First-principles data

* GaAl$_{2}$LuO$_{6}$ [R3], keeping the ScAl$_{2}$GaO$_{6}$ lattice: r2SCAN meta-GGA mean distance to the nearest neighbour 1.893 Å, mean distance from the Lu site to its 6 nearest neighbours 2.212 Å